Calculated properties

HSE gives a pair made of Mo on the In site and an interstitial F atom in cubic In2O3 (charge +1, spin 1/2, on the In site with 6 O at a mean 2.19 Å, about C1 symmetry, nucleus: In with 6 O at 2.17 to 2.31 Å, 3.75 Å from the atom with the most spin) (remark: the isotropic part lacks core polarization) an A(¹¹⁵In) principal value (smallest in magnitude) of 49.2 MHz, an intermediate-magnitude principal value of the ¹¹⁵In hyperfine tensor of 49.5 MHz and a ¹¹⁵In HFC tensor principal value of greatest magnitude of 58.1 MHz.